DFT results

| crystal | space group | case | observed | theory | remark | result |
|---|---|---|---|---|---|---|
| cesium tribromocuprate(II) | P6<sub>3</sub>/mmc | - | - | DFT (r2SCAN) | - | density of states within about 0.2 eV of the Fermi energy 0.704 states/eV per atom; degree of spin polarisation around E<sub>F</sub> -99.13 %; highest spin magnetic moment among all atomic sites 0.486 μB |
| Ti<sub>2</sub>RuPt<sub>3</sub>Si<sub>4</sub> | P-4m2 | under an applied pressure of 15 GPa | - | DFT (r2SCAN) | - | density of states within about 0.2 eV of the Fermi energy 0.380 states/eV per atom |
| VSi<sub>4</sub>C<sub>4</sub>Sn | Cm | - | - | DFT (r2SCAN) | - | density of states within about 0.2 eV of the Fermi energy 0.140 states/eV per atom; degree of spin polarisation around E<sub>F</sub> -99.87 %; highest spin magnetic moment among all atomic sites 0.873 μB |
| CaMg<sub>2</sub>Ag<sub>4</sub> | I4/mmm | - | - | hybrid DFT (HSE06) | doubtful | density of states within about 0.2 eV of the Fermi energy 0.226 states/eV per atom |
| Cd<sub>4</sub>Te<sub>3</sub>S | Pm-3m | - | - | SCAN | - | density of states within about 0.2 eV of the Fermi energy 0.395 states/eV per atom |
| TaTiMoPd | P4mm | +4.5% shear strain between [100] and [001] | - | DFT (r2SCAN) | - | density of states within about 0.2 eV of the Fermi energy 0.729 states/eV per atom; ⟨v<sub>F</sub>⟩ 3.576 10⁵ m/s; E(ε) − E(0) 5.536 meV atom⁻¹; shear stress 2.515 GPa |
| Ge<sub>2</sub>Al<sub>2</sub>S<sub>5</sub> | P-3m1 | - | - | LDA (VWN) | - | density of states within about 0.2 eV of the Fermi energy 0.057 states/eV per atom |
| Y<sub>2</sub>AsTe | R-3m | - | - | r2SCAN+SOC | doubtful | density of states within about 0.2 eV of the Fermi energy 0.373 states/eV per atom; ⟨v<sub>F</sub>⟩ 6.128 10⁵ m/s |
| Mn<sub>3</sub>Ir | I4/mmm | - | Mn3Ir (L12 (AuCu3 type), Pm-3m): ordered moment 2.6 μB (for Mn) | SOGGA11 | - | density of states within about 0.2 eV of the Fermi energy 1.573 states/eV per atom; highest spin magnetic moment among all atomic sites 0.002 μB |
| CoPtPd<sub>2</sub>Si<sub>5</sub> | P3m1 | - | - | DFT (PBEsol) | - | density of states within about 0.2 eV of the Fermi energy 0.386 states/eV per atom |
| Pd<sub>4</sub>Ag<sub>5</sub> | Immm | (100)-plane biaxial strain: +1.5% | - | DFT (r2SCAN) | - | density of states within about 0.2 eV of the Fermi energy 0.397 states/eV per atom; E(ε) − E(0) 4.896 meV atom⁻¹; direction-averaged in-plane stress σ<sub>ip</sub> (positive for tension) 3.059 GPa |
| Nb2AuC | P63/mmc | - | - | DFT (LDA) | - | density of states within about 0.2 eV of the Fermi energy 0.538 states/eV per atom |